Simulation summary

| compound | case | method | remark | result |
|---|---|---|---|---|
| amorphous SiO2 with a monoclinic ZrO2(001) overlayer | mean line of the regular Zr atoms inside the monoclinic ZrO2 in a stack | HSE06 ΔSCF | one small model of the interface | difference of the Zr 3d binding energy from that of gaseous ZrF4 (the solid's counted from the valence band maximum of monoclinic ZrO2, and the gas's from the vacuum level) -11.96 eV |
| monoclinic ZrO2(010) between TiN(001) electrodes | Zr atom (bonded to 7 O at 2.01 to 2.79 Å and 1 N at 2.64 Å; 2.7 Å into the monoclinic ZrO2(010) from the electrode's outer plane) in a stack | r2SCAN ΔSCF | atoms' shifts narrowly missed their lab check; one small model of the interface; the stack has a lower, rebuilt form; the stack's own moments are left out; a final state screened by an electron from the metal, up to 1 eV under the poorly screened one; the oxide's binding energies are probably too high | difference of the Zr 3d binding energy from that of gaseous ZrF4 (the solid's counted from the Fermi level, and the gas's from the vacuum level) -8.59 eV |
| W(001)/o-Hf0.5Zr0.5O2/W(001) capacitor | Zr atom (bonded to 5 O at 2.11 to 2.31 Å and 1 W at 3.58 Å; 2.1 Å into the orthorhombic Hf0.5Zr0.5O2 from the electrode's outer plane that the polarization points away from) in a stack | LAK ΔSCF on r2SCAN geometries | atoms' shifts narrowly missed their lab check; one small model of the interface; a final state screened by an electron from the metal, up to 1 eV under the poorly screened one; the oxide's binding energies are probably too high | difference of the Zr 3d binding energy from that of gaseous ZrF4 (the solid's counted from the Fermi level, and the gas's from the vacuum level) -10.21 eV |
| amorphous ZrO2 between Pt(111) electrodes | Zr atom (bonded to 6 O at 2.06 to 2.14 Å; 5.0 Å into the amorphous ZrO2 from the electrode's outer plane) in a stack | r2SCAN ΔSCF | atoms' shifts narrowly missed their lab check; one small model of the interface; the oxide's binding energies are probably too high | difference of the Zr 3d binding energy from that of gaseous ZrF4 (the solid's counted from the Fermi level, and the gas's from the vacuum level) -9.99 eV |
| orthorhombic Hf0.5Zr0.5O2 sandwiched between two TiN(111) electrodes with 5.6 extra O/nm² | Zr atom (bonded to 6 O at 2.00 to 2.58 Å and 1 Cl at 2.52 Å; bonded to the added Cl; 2.9 Å into the orthorhombic Hf0.5Zr0.5O2 from the electrode's outer plane that the polarization points away from) at Cl on O's site (1.6 Å into the orthorhombic Hf0.5Zr0.5O2 from the electrode's outer plane that the polarization points away from) in a stack | PBEsol ΔSCF on r2SCAN geometries | atoms' shifts narrowly missed their lab check; one small model of the interface; the oxide has a head-to-head domain wall; a final state screened by an electron from the metal, up to 1 eV under the poorly screened one; the oxide's binding energies are probably too high | difference of the Zr 3d binding energy from that of gaseous ZrF4 (the solid's counted from the Fermi level, and the gas's from the vacuum level) -9.03 eV |